Calculations on the reaction Al(dmae)2* + F* → Al vacancy + AlF(dmae)2(g) (dmae = 2-dimethylaminoethoxide) at a top Al atom (originally bonded to 5 F) on α-AlF3(01-12), 5c site (1.92 nm² slab cell) with ωB97M-V//r2SCAN+rVV10 (remark: not checked against measurements; a state may be metastable) yield a desorption energy of the etching product of 5.95 eV. Calculations on the reaction HfH2* + 2 F* → HfH2F2(g) at the added Hf atom (originally bonded to 6 F) on (100) HfF4 with one additional HfF4 unit (1.52 nm² slab cell) with RPBE//r2SCAN+rVV10 (remark: not checked against measurements) yield a desorption energy of the etching product of -0.14 eV. Calculations on the reaction Sn(OCH3)4* → Sn vacancy + Sn(OCH3)4(g) at a top Sn atom (originally bonded to 5 O and 1 F) on fluorinated rutile SnO2(110), with 9.3 F per nm² (1.29 nm² cell) with rev-vdW-DF2//r2SCAN+rVV10 (remark: not checked against measurements; a state may be metastable; sensitive to the slab's thickness) yield a desorption energy of the etching product of 3.11 eV.